Be3 Cd1 Te4 (Pmm2, no. 25) / evGW0@r2SCAN / theoretical Eg: 2.8 eV
Ca1 I4 Sr1 (P2/m, no. 10) / rev-vdW-DF2 (remark: without LO-TO splitting) / highest optical phonon frequency at Γ: 189 1/cm
LaBiO2Se (P21/m), +3% uniaxial strain along [001], other dimensions held / GGA-PBEsol (remark: without LO-TO splitting) / highest optical phonon frequency at Γ: 423 1/cm
Mo1 Pt2 (Immm, no. 71), uniaxial strain ∥ [010]: -3% / PET-OMAD-S (machine-learned potential) (remark: without LO-TO splitting) / highest optical phonon frequency at Γ: 197 1/cm
S1 Se7 Zr4 (Cm, no. 8) / HSE / theoretical Eg: 1.1 eV
Si1 Te1 (Cmc2_1, no. 36), biaxial ε∥ = -3%, (010) plane / HSE06+D3(BJ) / volume: 26 Å^3/atom
Ag2 Hf1 (P4/nmm, no. 129) / HISS / volume: 19 Å^3/atom
Ba1 Hf1 O8 Sb2 (C2/m, no. 12) / r2SCAN+D3(BJ) (remark: doubtful) / harmonic mean of the directional hole effective masses: 3.544 m₀
Cu1 Ga1 Hf1 (Immm, no. 71) / GGA-PBEsol / enthalpy of formation: -0.4 eV per atom
Cu2 Ni1 Rh1 (Pmm2, no. 25) / r²SCAN / net magnetic moment μ: 0.4 μB/atom
Ir1 O2 Pd1 (R-3m, no. 166) / AM05 / volume: 12 Å^3/atom
Au2NiAg3In2 (C222) / GGA-PBEsol / density ρ: 12.37 g cm⁻³ / average nearest-neighbour interatomic distance: 2.831 Å / cell parameter a: 5.844 Å / b-axis lattice constant: 7.830 Å / c lattice constant: 5.901 Å / mean nearest-neighbour (NN) distance of silver for a coordination number of 12: 2.887 Å